- a-In-Zn-O (cation ratio In:Zn = 1:2), O atom (bonded to 2 In and 2 Zn; 3.15 Å from the defect) at an O vacancy holding one H (charge +1; as H on metal; the missing O was bonded to 4 Zn; nearest metals Zn at 1.9 Å, Zn at 1.9 Å, Zn at 2.0 Å, Zn at 2.5 Å and Zn at 3.5 Å): LAK on r²SCAN geometries (remark: such values missed their lab check; a learned potential made the glass) oxygen-17 quadrupolar coupling C_Q -2.17 MHz
- an isolated pair of neutral Re and Ir atoms, lowest electronic state found, head-on collision, by centre-of-mass energy: scalar-relativistic PBE0 (remark: not checked against measurements) distance of closest approach at 300 eV 0.995 Å, distance of closest approach at 1000 eV 0.768 Å, distance of closest approach at 3000 eV 0.583 Å
- reaction Rh(cod)(Cp)* → Rh(cyclo[CCH2CH2CHCHCH2CH2CH])(Cp)* + H* on Rh(211) precovered with 11.2 H per nm², 1.78 nm² cell, cod: 1,5-cyclooctadiene: rev-vdW-DF2 (remark: this method missed its lab check on clean surfaces' barriers; the barrier may be too high, as the path starts above the reactants' lowest state) transition-state energy referenced to the vapor-phase reactant -1.37 eV, transition-state destabilisation relative to the clean surface, both energies referenced to the gas (positive = less stable) 1.45 eV
- am-HfO$_{2}$ with a surface F concentration of 6.7 at./nm², surface Hf atom (bonded to 3 O and 3 F; 2.7 Å below the adsorbate-free surface's top heavy atom) beside intact adsorbed N2H4, coverage 0.84 per nm²: r²SCAN+rVV10 (remark: one small patch, and a learned potential made the glass; the surface is metastable, as it has a lower form; a bond of the surface opens) smallest bonded Hf–O distance 1.92 Å, maximum Hf–O bond length 2.04 Å, smallest bonded Hf–F distance 2.14 Å, maximum Hf–F bond length 2.25 Å
- amorphous Si$_{2}$N$_{2}$O terminated with 1.7 NH$_{2}$, 3.4 OH and 3.4 NH per nm², surface Si atom (bonded to O and 3 N, and to O of the adsorbate; 2.0 Å below the adsorbate-free surface's top heavy atom) beside intact adsorbed butanal, coverage 0.85 per nm²: r²SCAN+rVV10 (remark: one small patch, and a learned potential made the glass; the surface is metastable, as it has a lower form) length of the Si–O bond 1.65 Å, smallest bonded Si–N distance 1.80 Å, maximum Si–N bond length 2.09 Å, substrate–adsorbate bond distance d(Si–O) 1.70 Å
- quartz (silica) (P3$_{2}$21), As atom occupying a Si lattice site paired with a Zr atom occupying a Si lattice site, net spin 0 μB at charge +1 and 1 μB at charge 0: HISS (remark: one charge is never the lowest (negative U); such values missed their lab check) vertical optical emission energy, conduction band to defect, charge +1 before capture 0.84 eV, vertical optical ionization energy, electron to the conduction band, initial charge state 0 7.15 eV, E$_{em}$^vert (h⁺ capture, initial q = 0) 1.82 eV, vertical photoionisation energy for hole release from charge state +1 8.14 eV
- A-type lanthanum oxide, Co atom occupying a La lattice site, net spin 5 μB at charge +3 and 6 μB at charge +2: DD-r²SCAN (remark: the same atoms are lower as another defect; may be a broken-symmetry spin state; the spin is unsure; such values missed their lab check) vertical optical emission energy, conduction band to defect, charge +3 before capture 3.79 eV
- MgZn$_{7}$Se$_{8}$ (F$\bar{4}$3m), Al atom occupying a Zn lattice site, an ordered alloy, on the 24g site with 4 Se neighbours at a mean 2.46 Å, in the growth that favours it most, with chemical potentials relative to the elements of -0.07 eV for Al and 0 eV for Zn: r²SCAN with HSE06 band edges (remark: not checked against measurements) charge-state +1 formation energy (E$_{F}$ at the VB maximum) -1.60 eV, defect formation energy at mid-gap -0.35 eV
- a-In–Ga–Zn–O with cation ratio In:Ga:Zn = 4:2:3, O atom (bonded to 1 In and 2 Ga; 3.34 Å from the defect) at an O vacancy holding one H (charge -1; as H on metal; the missing O was bonded to 2 In and 2 Zn; nearest metals In at 1.7 Å, In at 2.1 Å, Zn at 2.3 Å, Zn at 2.3 Å and In at 3.2 Å): HSE06 on r²SCAN geometries (remark: such values missed their lab check; a learned potential made the glass; metals trap two of the electrons, and in HSE06 such forms are almost never as stable as charge +1) oxygen-17 quadrupolar coupling C_Q 5.16 MHz
- amorphous In-Zn oxide (In:Zn = 1:5), O atom (bonded to 4 Zn; 2.59 Å from the defect) at an O vacancy holding one H (charge -1; as H on metal; the missing O was bonded to 4 Zn; nearest metals Zn at 1.7 Å, Zn at 1.8 Å, Zn at 1.9 Å, Zn at 2.1 Å and Zn at 3.2 Å): LAK on r²SCAN geometries (remark: such values missed their lab check; a learned potential made the glass; it may ionize in a larger cell; metals trap two of the electrons, and in HSE06 such forms are almost never as stable as charge +1; the sign means little, as η is near 1) oxygen-17 quadrupolar coupling C_Q -2.18 MHz
- zirconium nitride (Fm$\bar{3}$m), Mg solute, rich limits set by the pure elements or spontaneous vacancies, ignoring other compounds: PBEsol on r²SCAN geometries (remark: not checked against measurements) Q$_{int}$ (equilibrium, Zr-rich, from the most stable site) 9.32 eV, Q$_{int}$ (equilibrium, N-rich, from the most stable site) 12.30 eV
- a-In–Ga–Zn–O with cation ratio In:Ga:Zn = 2:1:1, In atom (bonded to 5 O; to 6 O without the defect; 2.02 Å from the defect) at an O vacancy holding one H (charge -1; as H on metal; the missing O was bonded to 1 In, 1 Ga and 1 Zn; nearest metals Zn at 1.5 Å, Ga at 1.8 Å, In at 2.0 Å, Ga at 2.7 Å and Zn at 3.5 Å): LAK on r²SCAN geometries (remark: such values missed their lab check, which had only other elements; a learned potential made the glass; the structure isn't a minimum in HSE06; it may ionize in a larger cell; metals trap two of the electrons, and in HSE06 such forms are almost never as stable as charge +1; the sign means little, as η is near 1) C_Q(¹¹⁵In) -213 MHz
- 4H-SiC (P63mc), B on C's site next to Mg on Si's site, on the quasi-cubic site of C and the quasi-cubic site of Si, net spin 1 μB at charge +2 and 2 μB at charge +1: HISS (remark: it has rearranged away from the named sites; one charge is never the lowest (negative U); the same atoms are lower as another defect; such values missed their lab check) vertical optical emission energy, conduction band to defect, charge +2 before capture 1.39 eV, vertical optical ionization energy, electron to the conduction band, initial charge state +1 2.41 eV, E$_{em}$^vert (h⁺ capture, initial q = +1) 1.27 eV, vertical photoionisation energy for hole release from charge state +2 2.29 eV
- reaction Al(C2H5)2(acac)* → Al(C2H5)(acac)* + C2H5* on Al/Ru-terminated RuAl(110), acac: acetylacetonate: optB88-vdW//rev-vdW-DF2 (remark: this method puts whole depositions too far uphill) reaction energy relative to isolated adsorbed species, without coadsorbate interactions -0.15 eV
- amorphous In-Ga-Zn oxide (In:Ga:Zn = 2:3:1), Ga atom (bonded to 4 O; to 5 O without the defect; 2.08 Å from the defect) at an O vacancy with one H 5.5 Å away (charge +1; as H on metal; the missing O was bonded to 1 In and 2 Ga; the metals nearest to the vacant site are Ga at 1.8 Å, Ga at 2.1 Å, In at 2.3 Å, Ga at 2.8 Å and Ga at 3.3 Å): HSE06 on r²SCAN geometries (remark: such values missed their lab check; a learned potential made the glass) C_Q(⁷¹Ga) -18.9 MHz
- a-In–Ga–Zn–O with cation ratio In:Ga:Zn = 1:4:1, Ga atom (bonded to 5 O; to 6 O without the defect; 3.25 Å from the defect) at an O vacancy holding one H (charge -1; as H on metal; the missing O was bonded to 1 In, 2 Ga and 1 Zn; nearest metals Zn at 2.1 Å, In at 2.2 Å, Ga at 2.2 Å, Ga at 2.8 Å and Zn at 3.1 Å): LAK on r²SCAN geometries (remark: such values missed their lab check; a learned potential made the glass; it may ionize in a larger cell; metals trap two of the electrons, and in HSE06 such forms are almost never as stable as charge +1) C_Q(⁷¹Ga) 17.7 MHz
- bare GaN(10-10), Cl atom (bonded to Si; Cl-Si 2.03 Å) of intact adsorbed Si2Cl6, coverage 1.01 per nm²: r²SCAN on r²SCAN+rVV10 geometries (remark: partly dissociated, with a bond stretched by over 18%; at best metastable, as a reacted form is lower) atoms-in-molecules (AIM) charge on Cl in the ground state -0.72 e, Bader charge on Cl in the core-hole state, including the charge of the hole 0.03 e, change in adsorbate Bader electron population from the ground state to the core-hole state (overestimates electron transfer) 0.23
- a-In–Ga–Zn–O with cation ratio In:Ga:Zn = 2:1:3, In atom (bonded to 5 O; 3.20 Å from the defect) at an O vacancy holding two H (charge 0; as two H on metals; the missing O was bonded to 1 Ga and 3 Zn; nearest metals Zn at 1.9 Å, Zn at 2.0 Å, Zn at 2.5 Å, Ga at 3.2 Å and Zn at 3.3 Å): r2SCAN meta-GGA (remark: not checked against measurements; a learned potential made the glass; with the core hole its sign may differ) initial-state In 1s binding energy relative to the average for indium in the defect-free film -0.25 eV, initial-state ΔBE(In 1s) vs. the same atom without the defect -0.51 eV
- amorphous In-Zn oxide (In:Zn = 1:1), O atom (bonded to 3 In and 1 Zn at 2.15 to 2.20 Å), defect-free, quenched sample 6: r2SCAN meta-GGA (remark: such values missed their lab check; a learned potential made the glass; the sign means little, as η is near 1) oxygen-17 quadrupolar coupling C_Q -3.57 MHz, quadrupolar asymmetry 0.96
- outward diffusion of N at the Si-terminated hexagonal MoSi$_{2}$(10$\bar{1}$1) surface, the most weakly bound atom of an adsorbed layer of 5.6 N atoms/nm² (4 per cell), with the others left on the surface, from its most stable site 2.15 to 4.3 Å deep to that up to 2.15 Å deep: r²SCAN+rVV10 + harmonic transition-state theory on rescaled rev-vdW-DF2 geometries and vibrations (remark: not checked against measurements; the layer reconstructs the surface, and other reconstructions may be lower; a lower route may have been missed) log₁₀ k (T = 200 °C, k in s⁻¹) 5.0, log₁₀ k (T = 300 °C, k in s⁻¹) 6.4, log₁₀ k (T = 400 °C, k in s⁻¹) 7.4
- a-Ga-Zn-O (cation ratio Ga:Zn = 2:1), O atom (neighbours Ga at 1.91 Å (which has 4 O), Zn at 1.96 Å (4 O), Zn at 1.99 Å (4 O), Ga at 2.06 Å (4 O); 2.86 Å from the defect) at interstitial H (charge -1; as H on metal; nearest metals Ga at 1.6 Å, Zn at 2.1 Å, Ga at 2.3 Å, Ga at 2.9 Å and Ga at 3.1 Å): LAK on r²SCAN geometries (remark: such values missed their lab check; a learned potential made the glass; usually not the lowest form at this charge; includes a lasting rearrangement of the glass) oxygen-17 quadrupolar coupling C_Q 2.59 MHz, quadrupolar asymmetry 0.32
- F solute at the bcc W Σ13 (510)[001] STGB, interstitial, 3.91 solute atoms per nm²: PBEsol with spin–orbit coupling + Landauer transport (remark: the same calculation in r2SCAN missed its lab check on pure metals' clean boundaries; may not be converged) added area-specific resistance vs. the undoped boundary 1.05 fΩ m², AR 2.00 fΩ m², average reflection probability R 61.9 %, Landauer G/A 0.3100 ×10¹⁵ S/m²
- product adduct in the gas-phase ligand-exchange reaction of RhF$_{6}$ with SiCl$_{4}$ to give RhClF$_{5}$ and SiCl$_{3}$F, quartet: ωB97X-D3(BJ) Si–F distance (bond formed in the reaction) 1.57 Å, Mayer bond order for the silicon–fluorine bond established in the course of the reaction 1.23
- a-MgAl$_{2}$O$_{4}$, one Kr atom, at one cell's bottleneck, in a ring of 4 Al, 1 Mg and 5 O atoms, centred 1.98 Å from the nearest atom of the undisturbed glass, closest contact Kr to O 2.49 Å, at the transition state: r²SCAN+rVV10 (remark: a learned potential made the glass; bonds of the glass change; a lower path may be missing) Bader atomic charge Q(Kr) -0.09 e, max. glass-atom displacement 2.06 Å, glass strain energy 3.39 eV, host distortion energy retained after the gas is removed 1.78 eV
- anatase TiO2 (I41/amd), F on O's site next to Y on Ti's site, charge +1, spin 1/2, about C2v symmetry, nucleus: Y with 5 O at 2.14 to 2.33 Å and 1 F at 2.22 Å, part of the defect, 2.33 Å from the atom with the most spin: HSE06 hybrid DFT (remark: a lower, rearranged state exists) Voronoi spin population of the atom -0.002 electrons, s-projected spin magnetization within the atom's PAW sphere -0.001 electrons, p contribution to the site's PAW-sphere spin magnetisation -0.002 electrons, integrated d spin density inside the atomic PAW sphere -0.004 electrons
- beryllium interstitial in hydrogenated silicon nitride glass (SiN:H), 20 at.% hydrogen, charge +1, mean over cells' lowest sites: r2SCAN meta-GGA (remark: this method missed its lab check; the glass is a bond-switching model; an electronic state is unsure; the guest binds to a flaw of the glass in some cells) first-neighbour distance of the Be atom 1.64 Å
- β-Si$_{3}$N$_{4}$(0001) surface with 6.0 NH$_{2}$ groups and 6.0 NH groups per nm², etch step (*N)SiF3 + H2S(g) → *NH + SiF3(SH)(g) (H2S breaking the last Si-N back bond; once the site has reacted with 2 HF; the site also has a dative bond), 1.50 nm² cell: r²SCAN+rVV10 (remark: other bonds change too; the reference surface relaxed to a lower form) difference in outward supercell dipole between the transition state and the starting surface (TS minus surface) -0.26 e Å, position of the slab's highest occupied electronic level after the step and loss of any gaseous product (vacuum level set to zero) -4.33 eV, position of the slab's lowest empty electronic level after the step and loss of any gaseous product (vacuum level set to zero) -0.57 eV, Δμ per cell along the outward normal (final minus initial surface, any gaseous product removed) 0.55 e Å
- diamond cubic silicon (Fd$\bar{3}$m), substitutional Se atom, neutral, 1e20 defects/cm³: HSE06 (partly with r²SCAN force constants) + T-matrix and Boltzmann transport (remark: the same calculation in r2SCAN missed its lab check; rough, as its electronic state depends on the k-points; the force constants are rough) average phonon-defect scattering rate at 1 THz due to the mass difference only 0.093 ns⁻¹, average phonon-defect scattering rate at 1.5 THz due to the mass difference only 0.57 ns⁻¹, average phonon-defect scattering rate at 2 THz due to the mass difference only 2.5 ns⁻¹, average phonon-defect scattering rate at 3 THz due to the mass difference only 57 ns⁻¹, average phonon-defect scattering rate at 4 THz due to the mass difference only 87 ns⁻¹, average phonon-defect scattering rate at 6 THz due to the mass difference only 43 ns⁻¹
- amorphous Ga-Zn oxide (Ga:Zn = 1:2), O atom (bonded to 1 Ga and 2 Zn; 2.87 Å from the defect) at interstitial H (charge -1; as H on metal; nearest metals Zn at 1.7 Å, Ga at 1.8 Å, Ga at 2.7 Å, Zn at 2.8 Å and Zn at 3.0 Å): LAK on r²SCAN geometries (remark: such values missed their lab check; a learned potential made the glass; usually not the lowest form at this charge; includes a lasting rearrangement of the glass) oxygen-17 quadrupolar coupling C_Q 3.94 MHz
- gaseous AlCl(OiPr), name: chloro(isopropoxo)aluminium: binary-encounter-Bethe (BEB) theory on Hartree-Fock orbitals with an ωB97M-V threshold (remark: this method missed its lab check) maximum total electron-impact ionization cross section 15.0 Å²
- the gas-phase oxidative addition Rh(Me-amd)(CO) + SiH2Cl2 → RhH(Me-amd)(SiHCl2)(CO), Me-amd: N,N'-dimethylacetamidinate: ωB97X-D3(BJ) Hirshfeld charge q_Rh in reactant 1 0.21 e, bond distance d(Si–H) (reactant 2, reacting bond) 1.47 Å, Mayer bond order (MBO) of the reactive Si–H bond in the second reactant 0.94, Si Hirshfeld charge (reactant 2) 0.35 e
- rhombohedral yttrium oxyfluoride (R$\bar{3}$m), Cd atom occupying an Y lattice site: DD-RSH-CAM nearest-neighbour Cd–O distance, charge state +1 2.13 Å, displacement of Cd from the lattice site in charge state +1 0.43 Å, nearest-neighbour Cd–O distance, charge state -3 2.46 Å, displacement of Cd from the lattice site in charge state -3 0.41 Å, nearest-neighbour Cd–O distance, charge state -4 2.47 Å, displacement of Cd from the lattice site in charge state -4 0.52 Å